{"formula": "C8H12S4", "sg": "#2", "xc": "rVV10", "mean electron effective mass [m_e]": 2.25}
{"formula": "calcium titanium oxide Ca2TiO4", "sg": "#139", "xc": "HSE", "remark": "doubtful", "mean electron effective mass [m_e]": 0.59}
{"formula": "rubidium thallium chloride Rb2TlCl5", "sg": "#107", "xc": "TM", "mean electron effective mass [m_e]": 0.56}
{"formula": "Ba4Cu4TeSSe4", "sg": "P-1", "xc": "GGA-PBEsol", "mean electron effective mass [m_e]": 0.24}
{"formula": "Y2S2Te", "sg": "I4/mmm", "xc": "r²SCAN", "mean electron effective mass [m_e]": 0.28}
{"formula": "brookite titanium dioxide", "sg": "#61", "xc": "GGA-PBEsol", "mean electron effective mass [m_e]": 1.44, "experiment": "TiO2 (anatase, I41/amd): electron mass 1 m_e (approximate)"}
{"formula": "SeO2", "sg": "Cc", "xc": "rev-vdW-DF2", "remark": "doubtful: it relaxed to a cell whose proportions differ from the given one's by over 8%", "mean electron effective mass [m_e]": 1.51}
{"formula": "LiHTe", "sg": "#26", "case": "(100) biaxial strain, ε_∥ = +2.25%, ε_⊥ = 0", "xc": "rev-vdW-DF2", "mean electron effective mass [m_e]": 0.44}
{"formula": "AlNaSiSe4", "sg": "#82", "case": "cell parameters taken from AgAlSiSe4", "xc": "HSE", "mean electron effective mass [m_e]": 0.66}
{"formula": "KTaO3", "sg": "Cmmm", "xc": "N12-SX", "mean electron effective mass [m_e]": 0.49, "experiment": "KTaO3 (phase not stated): electron mass 0.8 m_e (n-type, slightly oxygen-deficient, from transport, transport measurements)"}
{"formula": "C4H16Cl6N2Pt", "sg": "#71", "case": "under uniaxial strain of -2.4% in the [100] direction, other dimensions fixed", "xc": "mBEEF", "remark": "doubtful", "mean electron effective mass [m_e]": 1.57}
{"formula": "Tl2GeSe3", "sg": "#2", "case": "-0.75% (001) biaxial strain", "xc": "HSE", "mean electron effective mass [m_e]": 0.40}
{"formula": "ZrAg3KSe2S2", "sg": "#35", "case": "+3% (001) biaxial strain", "xc": "HSE", "mean electron effective mass [m_e]": 0.34}
{"formula": "tungsten diselenide", "sg": "#187", "case": "under an applied pressure of 4 GPa", "xc": "r²SCAN", "mean electron effective mass [m_e]": 0.48}
{"formula": "rubidium yttrium indium chloride RbYIn2Cl6", "sg": "#146", "xc": "r²SCAN", "remark": "doubtful: it relaxed to a cell whose proportions differ from the given one's by over 8%", "mean electron effective mass [m_e]": 1.07}
{"formula": "Ga2HgS2Se2", "sg": "#1", "xc": "rSCAN", "mean electron effective mass [m_e]": 0.17}